{"formula": "Ca4As2ClI", "sg": "No. 166", "xc": "DFT (LDA)", "calculated band gap [eV]": 1.3}
{"formula": "cubic perovskite HgCsF3", "case": "under biaxial strain of -1.2% in the (111) plane", "xc": "PBEsol+D3(BJ)", "energy relative to the unstrained structure [meV per atom]": 0.939, "average of the two in-plane principal stresses (tension taken as positive) [GPa]": -0.557}
{"formula": "rutile GeO2", "sg": "No. 136", "xc": "QSGW", "calculated minimum direct energy gap [eV]": 5.284, "measured": "band gap = 4.68 eV (rutile)"}
{"formula": "Zr2AgAl", "sg": "I4/mmm", "case": "on the lattice of Zr2ZnAl", "xc": "DFT (r2SCAN)", "calculated band gap [eV]": 0.0}
{"formula": "Ag2ZnZr", "sg": "No. 119", "xc": "DFT (r2SCAN)", "DOS within ~0.2 eV of E_F [states/eV per atom]": 0.384, "average electron speed at the Fermi level [10⁵ m/s]": 4.937, "Drude plasma energy ħω_p averaged over directions [eV]": 3.924, "ab-plane unscreened plasma frequency [eV]": 3.928, "unscreened plasma frequency along c [eV]": 3.914, "direction-averaged ρλ [10⁻¹⁶ Ω m²]": 17.30}
{"formula": "Zn6Pt4ScY", "sg": "No. 71", "xc": "r2SCAN+SOC", "remark": "doubtful: it includes the strain energy of another functional's geometry", "formation energy referenced to the P6/mmm phases of ScPt2Zn3 and YPt2Zn3 [meV per atom]": 2.881}
{"formula": "VAuO3", "sg": "No. 8", "xc": "DFT-PBEsol", "heat of formation [eV per atom]": -1.5}
{"formula": "CuTiZr", "sg": "No. 107", "xc": "PET-OMat-S (machine-learned potential)", "heat of formation [eV per atom]": -0.1}